Calculated properties

1. HfZrSeTe₃ (Cm, monoclinic): r2SCAN+D3(BJ) density of states within about 0.4 eV of the Fermi energy 0.184 states/eV per atom